Mg2CoIn (Cmcm) was studied in r2SCAN, where its field gradient Vzz (Mg) equals -0.59 ×10²¹ V/m², its field gradient's asymmetry (Mg) equals 0.58, its quadrupole coupling size (Mg) equals 2.85 MHz, its highest NQR line (Mg) equals 0.808 MHz, its field gradient Vzz (Co) equals -2.81 ×10²¹ V/m² and its field gradient's asymmetry (Co) equals 0.47.
orthorhombic CrVW2O8 (Cmmm) was studied in r²SCAN+U, where its field gradient Vzz (Cr) equals -2.60 ×10²¹ V/m², its field gradient's asymmetry (Cr) equals 0.75, its quadrupole coupling size (Cr) equals 9.44 MHz, its highest NQR line (Cr) equals 5.14 MHz, its field gradient Vzz (V) equals -7.92 ×10²¹ V/m² and its field gradient's asymmetry (V) equals 0.72.
Within r2SCAN, tetragonal ScTiZn2 (P4/mmm) is found to have a field gradient Vzz (Sc) of -1.59 ×10²¹ V/m², a field gradient's asymmetry (Sc) of 0.25, a quadrupole coupling size (Sc) of 8.46 MHz, a highest NQR line (Sc) of 1.80 MHz, a field gradient Vzz (Ti) of -0.84 ×10²¹ V/m² and a field gradient's asymmetry (Ti) of 0.24.
monoclinic Ag3SnCl7 (Cm) was studied in r²SCAN+rVV10, where its field gradient Vzz (Sn) equals 1.65 ×10²¹ V/m² and its field gradient's asymmetry (Sn) equals 0.31.
SrTi(BO3)2 (R-3) was studied in r2SCAN, where its field gradient Vzz (Sr) equals -2.04 ×10²¹ V/m², its field gradient's asymmetry (Sr) equals 0.00, its quadrupole coupling size (Sr) equals 15.1 MHz, its highest NQR line (Sr) equals 2.51 MHz, its field gradient Vzz (Ti) equals -0.021 ×10²¹ V/m² and its field gradient's asymmetry (Ti) equals 0.00.
Within r2SCAN, orthorhombic Sr2YIn3 (Cmmm) is found to have a field gradient Vzz (Y) of -2.06 ×10²¹ V/m² and a field gradient's asymmetry (Y) of 0.97.
Within r²SCAN+U, cubic Rb2CdNiF6 (Fm-3m) is found to have a field gradient Vzz (Rb) of 0.00 ×10²¹ V/m², a field gradient Vzz (Cd) of 0.016 ×10²¹ V/m², a field gradient's asymmetry (Cd) of 0.00, a field gradient Vzz (Ni) of 0.00 ×10²¹ V/m², a field gradient Vzz (F) of 9.60 ×10²¹ V/m² and a field gradient's asymmetry (F) of 0.00.
orthorhombic ZnPbP14 (Pnma) was studied in r2SCAN, where its field gradient Vzz (Zn) equals 2.57 ×10²¹ V/m², its field gradient's asymmetry (Zn) equals 0.93, its quadrupole coupling size (Zn) equals 7.60 MHz, its highest NQR line (Zn) equals 2.03 MHz, its field gradient Vzz (Pb) equals -34.0 ×10²¹ V/m² and its field gradient's asymmetry (Pb) equals 0.07.
Within r2SCAN, tetragonal BaSm2PdO5 (P4/mbm) is found to have a field gradient Vzz (Ba) of -7.11 ×10²¹ V/m², a field gradient's asymmetry (Ba) of 0.00, a quadrupole coupling size (Ba) of 40.6 MHz and a highest NQR line (Ba) of 20.3 MHz.
CaPdGeO5 (C2/c) was studied in r2SCAN, where its field gradient Vzz (Ca) equals 6.37 ×10²¹ V/m², its field gradient's asymmetry (Ca) equals 0.24, its quadrupole coupling size (Ca) equals 6.28 MHz, its highest NQR line (Ca) equals 1.34 MHz, its field gradient Vzz (Ge) equals 2.82 ×10²¹ V/m² and its field gradient's asymmetry (Ge) equals 0.20.
hexagonal Y3RhSn3Ge2 (P-62m) was studied in r2SCAN, where its field gradient Vzz (Ge) equals -13.2 ×10²¹ V/m², its field gradient's asymmetry (Ge) equals 0.00, its quadrupole coupling size (Ge) equals 62.4 MHz and its highest NQR line (Ge) equals 10.4 MHz.
Within r2SCAN, hexagonal Ba3LuB9O18 (P63/m) is found to have a field gradient Vzz (Lu) of -12.1 ×10²¹ V/m², a field gradient's asymmetry (Lu) of 0.00, a quadrupole coupling size (Lu) of 1020 MHz and a highest NQR line (Lu) of 219 MHz.
tetragonal Ti4ZnSi7 (I-4m2) was studied in r2SCAN, where its field gradient Vzz (Zn) equals -0.86 ×10²¹ V/m², its field gradient's asymmetry (Zn) equals 0.00, its quadrupole coupling size (Zn) equals 2.52 MHz and its highest NQR line (Zn) equals 0.757 MHz.
Within r2SCAN, tetragonal SrYMg2 (P4/mmm) is found to have a field gradient Vzz (Sr) of -2.98 ×10²¹ V/m², a field gradient's asymmetry (Sr) of 0.00, a quadrupole coupling size (Sr) of 21.9 MHz, a highest NQR line (Sr) of 3.66 MHz, a field gradient Vzz (Y) of 4.86 ×10²¹ V/m² and a field gradient's asymmetry (Y) of 0.00.
Within r²SCAN+U, rhombohedral Li2AgPuCl6 (R3) is found to have a field gradient Vzz (Ag) of 2.65 ×10²¹ V/m² and a field gradient's asymmetry (Ag) of 0.03.
Within r²SCAN+rVV10, monoclinic NiAuBi3 (P21/m) is found to have a field gradient Vzz (Ni) of -1.74 ×10²¹ V/m², a field gradient's asymmetry (Ni) of 0.31, a quadrupole coupling size (Ni) of 6.82 MHz and a highest NQR line (Ni) of 3.46 MHz.
tetragonal Zr4FeCo3 (I4/mmm) was studied in r2SCAN, where its field gradient Vzz (Zr) equals -0.25 ×10²¹ V/m², its field gradient's asymmetry (Zr) equals 0.90, its quadrupole coupling size (Zr) equals 1.07 MHz, its highest NQR line (Zr) equals 0.288 MHz and its field gradient Vzz (Fe) equals 0.01 ×10²¹ V/m².
tetragonal Sc3RuPd2 (P4/mmm) was studied in r2SCAN, where its field gradient Vzz (Ru) equals 5.75 ×10²¹ V/m², its field gradient's asymmetry (Ru) equals 0.00, its quadrupole coupling size (Ru) equals 64.0 MHz, its highest NQR line (Ru) equals 19.2 MHz, its field gradient Vzz (Pd) equals -3.00 ×10²¹ V/m² and its field gradient's asymmetry (Pd) equals 0.00.
tetragonal ScMgIr (I4mm) was studied in r2SCAN, where its field gradient Vzz (Sc) equals 2.13 ×10²¹ V/m², its field gradient's asymmetry (Sc) equals 0.00, its quadrupole coupling size (Sc) equals 11.4 MHz, its highest NQR line (Sc) equals 2.43 MHz, its field gradient Vzz (Mg) equals 0.34 ×10²¹ V/m² and its field gradient's asymmetry (Mg) equals 0.00.
Within r²SCAN+rVV10, C8H9FN6O (P-1) is found to have a field gradient Vzz (O) of -12.6 ×10²¹ V/m², a field gradient's asymmetry (O) of 0.82, a quadrupole coupling size (O) of 7.83 MHz, a highest NQR line (O) of 2.13 MHz, a field gradient Vzz (F) of 28.3 ×10²¹ V/m² and a field gradient's asymmetry (F) of 0.07.
Within r²SCAN+rVV10, CsCaScBr6 (P312) is found to have a field gradient Vzz (Br) of 10.8 ×10²¹ V/m², a field gradient's asymmetry (Br) of 0.72, a quadrupole coupling size (Br) of 80.3 MHz and a highest NQR line (Br) of 43.5 MHz.
tetragonal CaRuSb2 (P4/nmm) was studied in r2SCAN, where its field gradient Vzz (Ca) equals -1.48 ×10²¹ V/m², its field gradient's asymmetry (Ca) equals 0.00, its quadrupole coupling size (Ca) equals 1.46 MHz, its highest NQR line (Ca) equals 0.314 MHz, its field gradient Vzz (Ru) equals 3.23 ×10²¹ V/m² and its field gradient's asymmetry (Ru) equals 0.00.
tetragonal Ta2Ru3In (P4/mmm) was studied in r2SCAN, where its field gradient Vzz (Ta) equals 6.78 ×10²¹ V/m², its field gradient's asymmetry (Ta) equals 0.00, its quadrupole coupling size (Ta) equals 520 MHz, its highest NQR line (Ta) equals 111 MHz, its field gradient Vzz (In) equals -3.84 ×10²¹ V/m² and its field gradient's asymmetry (In) equals 0.00.
Within r2SCAN, hexagonal YZnGa (P-6m2) is found to have a field gradient Vzz (Ga) of 7.17 ×10²¹ V/m², a field gradient's asymmetry (Ga) of 0.00, a quadrupole coupling size (Ga) of 29.7 MHz and a highest NQR line (Ga) of 14.8 MHz.